Simulation summary

[DFT-LDA] CsNS (Amm2): lowest optical-branch frequency at the BZ center (negative for an imaginary mode) = 112.7 cm⁻¹
[MACE-MPA-0 (machine-learned potential)] RuW2NbO8 (Cmmm) (remark: doubtful: it relaxed to a cell whose proportions differ from the given one's by over 8%): lowest optical-branch frequency at the BZ center (negative for an imaginary mode) = 94.18 cm⁻¹
[PET-MAD-S 1.6 (machine-learned potential)] monoclinic As4MoNb (No. 8): lowest optical-branch frequency at the BZ center (negative for an imaginary mode) = 127.0 cm⁻¹
[GFN1-xTB (tight binding)] trigonal Si3Sn (No. 156): lowest optical-branch frequency at the BZ center (negative for an imaginary mode) = 55.08 cm⁻¹
[PET-MAD-S 1.6 (machine-learned potential)] cinnabar-type HgTe, using the CdTe cell parameters: lowest optical-branch frequency at the BZ center (negative for an imaginary mode) = 24.78 cm⁻¹
[DFT (PBE)] trigonal GaInSb2 (No. 156): lowest optical-branch frequency at the BZ center (negative for an imaginary mode) = 32.86 cm⁻¹
[PET-OMat-S (machine-learned potential)] tetragonal HgNiZn2 (No. 123): lowest optical-branch frequency at the BZ center (negative for an imaginary mode) = 18.66 cm⁻¹
[PET-OMat-S (machine-learned potential)] rhombohedral Co2Ni2RuSi10 (No. 160): lowest optical-branch frequency at the BZ center (negative for an imaginary mode) = 57.26 cm⁻¹
[revPBE] trigonal AlCGaO (No. 156): lowest optical-branch frequency at the BZ center (negative for an imaginary mode) = 147.4 cm⁻¹
[AM05] B6P (R-3m): lowest optical-branch frequency at the BZ center (negative for an imaginary mode) = 324.4 cm⁻¹
[PBEsol+U] cubic O4SiSn (No. 216): lowest optical-branch frequency at the BZ center (negative for an imaginary mode) = -120.5 cm⁻¹
[PW91] trigonal AlGaP2 (No. 156), under an applied pressure of 1 GPa: lowest optical-branch frequency at the BZ center (negative for an imaginary mode) = 89.40 cm⁻¹
[PET-OMat-S (machine-learned potential)] trigonal AgAlTe2 (No. 164): lowest optical-branch frequency at the BZ center (negative for an imaginary mode) = 48.84 cm⁻¹
[SevenNet-l3i5 (machine-learned potential)] monoclinic GeSiSn (No. 8), +0.8% biaxial strain parallel to (100): lowest optical-branch frequency at the BZ center (negative for an imaginary mode) = 63.93 cm⁻¹
[DFT (PBEsol)] HfWC (P3m1): lowest optical-branch frequency at the BZ center (negative for an imaginary mode) = 119.0 cm⁻¹
[DFT (PBEsol)] monoclinic Ga2NbO8Sb (No. 8): lowest optical-branch frequency at the BZ center (negative for an imaginary mode) = 97.51 cm⁻¹, orientationally averaged electronic relative permittivity εr,∞ = 4.407, static refractive index n(0) averaged over directions = 2.099
[PET-MAD-S 1.6 (machine-learned potential)] WZ AsGa: lowest optical-branch frequency at the BZ center (negative for an imaginary mode) = 63.28 cm⁻¹
[r2SCAN+rVV10] rhombohedral Cl3Sc (No. 148), +3% biaxial strain parallel to (0001): lowest optical-branch frequency at the BZ center (negative for an imaginary mode) = 79.93 cm⁻¹
[PET-MAD-S 1.6 (machine-learned potential)] rhombohedral Br3Cs2F3In2 (No. 160): lowest optical-branch frequency at the BZ center (negative for an imaginary mode) = -36.08 cm⁻¹
[DFT (PBEsol)] In3GaSb4 (Amm2): lowest optical-branch frequency at the BZ center (negative for an imaginary mode) = 29.85 cm⁻¹
[DFT (PBEsol)] TlBiSe2 (R-3m): lowest optical-branch frequency at the BZ center (negative for an imaginary mode) = 46.50 cm⁻¹
[DFT-LDA] Ga2SSe, 2D slab: lowest optical-branch frequency at the BZ center (negative for an imaginary mode) = 60.39 cm⁻¹
[DFT (PBE)] RbNbO3 (P4mm), on the lattice of KNbO3: lowest optical-branch frequency at the BZ center (negative for an imaginary mode) = -114.0 cm⁻¹
[rigid-ion Morse (force field)] cubic Ba2O6SnTi (No. 225): lowest optical-branch frequency at the BZ center (negative for an imaginary mode) = 125.4 cm⁻¹